Calculated properties

Within r2SCAN, V5CrSi2 (space group P-4m2) is found to have a log moment slope with log volume of 10.5 and a hydrostatic bulk modulus of 191 GPa. Within r2SCAN, the Co-Nb-In compound Co₂NbIn (space group P4/mmm) is found to have an electrons per atom (filled shells, Co 3d) of 7.8, a band centre from the Fermi level (filled shells, Co 3d) of -2.66 eV, an electrons per atom (filled shells, Nb 4d) of 4.3, a band centre from the Fermi level (filled shells, Nb 4d) of -3.09 eV, an electrons per atom (filled shells, In 5s) of 1.1 and a band centre from the Fermi level (filled shells, In 5s) of -6.79 eV. Within r2SCAN, the Ce-Ni-Zn compound Ce₂Ni₂Zn (space group Immm) is found to have a log moment slope with log volume of 4.69 and a hydrostatic bulk modulus of 64.9 GPa. Within r2SCAN, PrRh₂Ge₂ (praseodymium rhodium germanide) (space group I4/mmm) is found to have a bulk modulus of 131 GPa. the Cu-Au-Ga compound Cu₃Au₄Ga₂ (space group C2/m) was studied in r2SCAN, where its absorption of a small sphere in water (400 to 700 nm) equals 24 μm²/μm³ and its absorption of a small sphere in water (700 to 1350 nm) equals 2.3 μm²/μm³. Within r2SCAN, Zr6NbPd5 (space group Immm) is found to have a nearest neighbours (Zr–Pd) of 2.82 Å and a nearest neighbours (Zr–Nb) of 2.88 Å. ordered Rb₀.₅Na₁.₅S (space group C2/m) was studied in r2SCAN+rVV10 shifted to the HSE06 gap, where its refractive index at 589 nm (at 36° from a) equals 1.96, its refractive index at 589 nm (along b) equals 1.97 and its refractive index at 589 nm (at 25° from c) equals 1.99. Within r2SCAN, Pt3Ag (space group Cmmm) is found to have a field gradient Vzz (Ag) of 3.54 ×10²¹ V/m² and a field gradient's asymmetry (Ag) of 0.31. Within r2SCAN, the Sc-Ru-Cu-In compound ScRuCuIn (space group Pmmm) is found to have an interband ε2 (3 eV) of 17 and an interband ε2 (5 eV) of 9.3. Within r2SCAN+U, Cr₃O₈Te (space group P6₃mc) is found to have an effective density of valence states at 300 K of 6.2e+20 per cm³, a distance to the next valence band of its spin of 0.00 eV and a distance to the valence top of the other spin of 1.47 eV. MgBe₂F₆ (magnesium beryllium fluoride) (space group C2/c) was studied in r2SCAN, where its distance to the next valence band equals 0.01 eV. Within r2SCAN, the Hf-Ni-Cu compound HfNiCu (space group Cmmm) is found to have a field gradient Vzz (Ni) of -4.58 ×10²¹ V/m², a field gradient's asymmetry (Ni) of 0.41, a quadrupole coupling size (Ni) of 18.0 MHz, a highest NQR line (Ni) of 9.23 MHz, a field gradient Vzz (Cu) of -0.80 ×10²¹ V/m² and a field gradient's asymmetry (Cu) of 0.14.